Calculated properties

compound	space group	functional	remark	formation energy [eV/atom]
IrAgPtNiAl4	Amm2	HSE	doubtful: it includes the strain energy of another functional's geometry	-0.71